Crystal & Symmetry & System & Theory & Remark & Result \\
\hline
Ni2Si (dinickel silicide) & P-62m & - & PBEsol & - & density of states within about 0.4 eV of the Fermi level 0.448 states/eV per atom \\
Pd2LaAsP & I4mm & - & LAK & - & density of states within about 0.4 eV of the Fermi level 0.296 states/eV per atom \\
RhGe (rhodium germanide) & Pnma & - & PBEsol & - & density of states within about 0.4 eV of the Fermi level 0.424 states/eV per atom \\
ZnCu3 & P-6m2 & - & TPSS & - & density of states within about 0.4 eV of the Fermi level 0.290 states/eV per atom \\
MgCNi3 & Pm-3m & neutral Mg vacancy, 35-atom cell & PBE & doubtful & density of states within about 0.4 eV of the Fermi level 0.723 states/eV per atom; spin polarisation near the Fermi level -3.39 %; net spin moment of the cell 2.003 μB \\
W3Ta2C2N3 & P3m1 & - & r²SCAN+rVV10 & - & density of states within about 0.4 eV of the Fermi level 0.161 states/eV per atom \\
Mo (molybdenum) & Im-3m & neutral single vacancy, supercell of 54 atoms & r2SCAN & - & density of states within about 0.4 eV of the Fermi level 0.591 states/eV per atom \\
SrScB4C4 & P4/m & - & PBE & - & density of states within about 0.4 eV of the Fermi level 0.120 states/eV per atom \\
CuMg3O4 & Pm-3m & - & PBEsol & - & density of states within about 0.4 eV of the Fermi level 0.167 states/eV per atom \\
Mo6SbS8 & R-3 & Cl substituting for S (next to 4 Mo), 12.5% Cl & rev-vdW-DF2 & doubtful: the average over energy may be far from the value at the Fermi level itself, and can even change the other way & density of states within about 0.4 eV of the Fermi level 0.288 states/eV per atom \\
Pb7Ba3Ge2 & C2/m & - & LDA & doubtful & density of states within about 0.4 eV of the Fermi level 0.478 states/eV per atom \\
Ge2Si5C & Pmm2 & neutral vacancy on the Si sublattice (site 2 of 3), supercell of 32 atoms & PBE+D3(BJ) & - & density of states within about 0.4 eV of the Fermi level 0.095 states/eV per atom \\
Ti3Sb & Pm-3n & - & optB88-vdW & - & density of states within about 0.4 eV of the Fermi level 1.527 states/eV per atom \\
Sn3ZrTe8 & R-3m & Te-site As (next to 3 Sn), doped with 6.25% arsenic & PBE & - & density of states within about 0.4 eV of the Fermi level 0.636 states/eV per atom \\
MoCrTaC3 & P3m1 & (0001) biaxial strain, ε_∥ = +1% & optB88-vdW & - & density of states within about 0.4 eV of the Fermi level 0.520 states/eV per atom; spin polarisation near the Fermi level 8.64 %; largest spin moment on one atom 1.805 μB \\
Si4Ge3C & P-43m & - & r2SCAN & - & density of states within about 0.4 eV of the Fermi level 0.051 states/eV per atom \\